When BaSr2Lu2O6 (I4/mmm) (cell parameters taken from BaSr2Sc2O6) is calculated with CAM-B3LYP+SOC, the calculated lowest direct band-gap energy E_dir is 7.105 eV.
We ran PBEsol on Au9Li (Pmmm) and found that its lowest optical-branch frequency at the BZ center (negative for an imaginary mode) is 22.08 1/cm.